When Zr2HfSr3O9 [P4/mmm] (+2% uniaxial strain along [001]) is calculated with revTPSS, the volume is 14 Å³/atom.